Simulation summary

A Zn atom (bonded to 3 O; to 4 O without the defect; 1.95 Å from the defect) at an O vacancy (charge 0; the missing O was bonded to 1 In and 3 Zn; nearest metals In at 1.5 Å, Zn at 1.9 Å, Zn at 2.2 Å, Zn at 2.9 Å and Zn at 3.3 Å) in amorphous In-Zn-O with In:Zn = 1:1 was studied in DFT (r2SCAN) (remark: not checked against measurements; a learned potential made the glass; with the core hole its sign may differ), where its Zn 1s binding energy shift in the initial-state approximation, relative to the Zn mean in the pristine film equals 0.74 eV and its initial-state Zn 1s core-level binding energy shift relative to the same atom in the defect-free structure equals 0.72 eV.

Within DFT (r2SCAN), a Zn atom (bonded to 4 O; 2.34 Å from the defect) at two interstitial H from a split H2 (charge 0; as one H on metal and a hydroxyl; the metals nearest to either H are In at 1.8 Å, Zn at 2.3 Å, In at 2.6 Å, In at 2.8 Å and In at 3.2 Å) in amorphous In-Zn oxide (In:Zn = 5:1) (remark: not checked against measurements; a learned potential made the glass; with the core hole its sign may differ) is found to have a Zn 1s binding energy shift in the initial-state approximation, relative to the Zn mean in the pristine film of 0.17 eV and an initial-state Zn 1s core-level binding energy shift relative to the same atom in the defect-free structure of 0.25 eV.

Within DFT (r2SCAN), a Zn atom (bonded to 5 O; 2.85 Å from the defect) at interstitial H (charge +1; as a hydroxyl; nearest metals Ga at 2.4 Å, Ga at 2.5 Å, Ga at 2.6 Å, In at 2.8 Å and Zn at 2.8 Å) in a-In–Ga–Zn–O with cation ratio In:Ga:Zn = 2:3:1 (remark: not checked against measurements; a learned potential made the glass; without the cell's charged background, about 0.2 eV higher per unit of positive charge; with the core hole its sign may differ) is found to have a Zn 1s binding energy shift in the initial-state approximation, relative to the Zn mean in the pristine film of 0.09 eV and an initial-state Zn 1s core-level binding energy shift relative to the same atom in the defect-free structure of -0.06 eV.

Within DFT (r2SCAN), a Zn atom (bonded to 4 O; 3.34 Å from the defect) at an O vacancy holding one H (charge -1; as H on metal; the missing O was bonded to 2 Ga and 2 Zn; nearest metals Ga at 1.7 Å, Zn at 2.1 Å, Ga at 2.3 Å, Zn at 2.4 Å and Zn at 2.8 Å) in amorphous Ga-Zn-O with Ga:Zn = 1:1 (remark: not checked against measurements; a learned potential made the glass; it may ionize in a larger cell; metals trap two of the electrons; without the cell's charged background, about 0.2 eV higher per unit of positive charge; with the core hole its sign may differ) is found to have a Zn 1s binding energy shift in the initial-state approximation, relative to the Zn mean in the pristine film of 0.02 eV and an initial-state Zn 1s core-level binding energy shift relative to the same atom in the defect-free structure of -0.02 eV.

Within DFT (r2SCAN), a Zn atom (bonded to 5 O; to 4 O without the defect; 2.41 Å from the defect) at interstitial H (charge +1; as a hydroxyl; nearest metals Ga at 2.2 Å, Zn at 2.4 Å, Zn at 2.6 Å, Ga at 2.9 Å and In at 2.9 Å) in a-In–Ga–Zn–O with cation ratio In:Ga:Zn = 2:1:3 (remark: not checked against measurements; a learned potential made the glass; without the cell's charged background, about 0.2 eV higher per unit of positive charge; with the core hole its sign may differ) is found to have a Zn 1s binding energy shift in the initial-state approximation, relative to the Zn mean in the pristine film of 0.23 eV and an initial-state Zn 1s core-level binding energy shift relative to the same atom in the defect-free structure of 0.24 eV.

Within DFT (r2SCAN), a Zn atom (bonded to 3 O; to 4 O without the defect; 1.80 Å from the defect) at an O vacancy (charge +2; the missing O was bonded to 1 Ga and 2 Zn; nearest metals Zn at 1.8 Å, Zn at 1.8 Å, Ga at 2.9 Å, Zn at 3.1 Å and Zn at 3.5 Å) in amorphous Ga-Zn-O with Ga:Zn = 1:5 (remark: not checked against measurements; a learned potential made the glass; without the cell's charged background, about 0.2 eV higher per unit of positive charge; with the core hole its sign may differ) is found to have a Zn 1s binding energy shift in the initial-state approximation, relative to the Zn mean in the pristine film of 0.86 eV and an initial-state Zn 1s core-level binding energy shift relative to the same atom in the defect-free structure of 0.40 eV.

Within DFT (r2SCAN), a Zn atom (bonded to 4 O; 3.76 Å from the defect) at an O vacancy with one H 2.1 Å away (charge -1; as H on metal; the missing O was bonded to 3 Ga; the metals nearest to the vacant site are Ga at 1.5 Å, Ga at 1.7 Å, Ga at 2.5 Å, Ga at 3.5 Å and Zn at 3.5 Å) in amorphous Ga-Zn-O with Ga:Zn = 5:1 (remark: not checked against measurements; a learned potential made the glass; metals trap two of the electrons; without the cell's charged background, about 0.2 eV higher per unit of positive charge; with the core hole its sign may differ) is found to have a Zn 1s binding energy shift in the initial-state approximation, relative to the Zn mean in the pristine film of -0.11 eV and an initial-state Zn 1s core-level binding energy shift relative to the same atom in the defect-free structure of 0.03 eV.

A Zn atom (neighbours O at 1.82, 1.90 and 1.92 Å; nearest metal In at 3.01 Å; 2.4 Å from the defect) at an O vacancy (charge +2; the missing O was bonded to 2 In and 1 Zn; nearest metals In at 2.3 Å, Zn at 2.4 Å, In at 2.6 Å, Zn at 2.9 Å and In at 3.1 Å) in a-In–Ga–Zn–O with cation ratio In:Ga:Zn = 4:1:1 was studied in DFT (r2SCAN) (remark: not checked against measurements; a learned potential made the glass; without the cell's charged background, about 0.2 eV higher per unit of positive charge; with the core hole its sign may differ), where its Zn 1s binding energy shift in the initial-state approximation, relative to the Zn mean in the pristine film equals 0.82 eV and its initial-state Zn 1s core-level binding energy shift relative to the same atom in the defect-free structure equals 1.12 eV.

A Zn atom (bonded to 4 O; 2.59 Å from the defect) at interstitial H (charge +1; as a hydroxyl; nearest metals Zn at 2.3 Å, Zn at 2.4 Å, Zn at 2.6 Å, Zn at 2.6 Å and Zn at 2.6 Å) in amorphous In-Zn-O with In:Zn = 1:2 was studied in DFT (r2SCAN) (remark: not checked against measurements; a learned potential made the glass; without the cell's charged background, about 0.2 eV higher per unit of positive charge; with the core hole its sign may differ), where its Zn 1s binding energy shift in the initial-state approximation, relative to the Zn mean in the pristine film equals 0.44 eV and its initial-state Zn 1s core-level binding energy shift relative to the same atom in the defect-free structure equals 0.13 eV.

Within DFT (r2SCAN), a Zn atom (bonded to 5 O; 3.64 Å from the defect) at an O vacancy holding one H (charge -1; as H on metal; the missing O was bonded to 1 Ga and 3 Zn; nearest metals Zn at 1.7 Å, Ga at 1.9 Å, Zn at 1.9 Å, Zn at 2.0 Å and Zn at 3.5 Å) in amorphous Ga-Zn oxide (Ga:Zn = 1:2) (remark: not checked against measurements; a learned potential made the glass; it may ionize in a larger cell; metals trap two of the electrons, and in HSE06 such forms are almost never as stable as charge +1; without the cell's charged background, about 0.2 eV higher per unit of positive charge; with the core hole its sign may differ) is found to have a Zn 1s binding energy shift in the initial-state approximation, relative to the Zn mean in the pristine film of -0.61 eV and an initial-state Zn 1s core-level binding energy shift relative to the same atom in the defect-free structure of -0.04 eV.

A Zn atom (neighbours O at 1.88, 1.90 and 1.93 Å; nearest metal Zn at 2.95 Å; 2.45 Å from the defect) at an O vacancy (charge +2; the missing O was bonded to 4 Zn; nearest metals Zn at 1.9 Å, Zn at 2.1 Å, Zn at 2.4 Å, Zn at 2.9 Å and Zn at 2.9 Å) in amorphous In-Zn-O with In:Zn = 1:3 was studied in DFT (r2SCAN) (remark: not checked against measurements; a learned potential made the glass; without the cell's charged background, about 0.2 eV higher per unit of positive charge; with the core hole its sign may differ), where its Zn 1s binding energy shift in the initial-state approximation, relative to the Zn mean in the pristine film equals 0.70 eV and its initial-state Zn 1s core-level binding energy shift relative to the same atom in the defect-free structure equals 0.85 eV.

A Zn atom (bonded to 4 O and 1 H; to 4 O without the defect; 1.93 Å from the defect) at interstitial H (charge -1; as H on metal; nearest metals Zn at 1.7 Å, Zn at 1.8 Å, Zn at 1.9 Å, Zn at 2.4 Å and Ga at 3.1 Å) in amorphous In-Ga-Zn oxide (In:Ga:Zn = 1:3:6) was studied in DFT (r2SCAN) (remark: not checked against measurements; a learned potential made the glass; usually not the lowest form at this charge; includes a lasting rearrangement of the glass; without the cell's charged background, about 0.2 eV higher per unit of positive charge; with the core hole its sign may differ), where its Zn 1s binding energy shift in the initial-state approximation, relative to the Zn mean in the pristine film equals -0.44 eV and its initial-state Zn 1s core-level binding energy shift relative to the same atom in the defect-free structure equals 0.03 eV.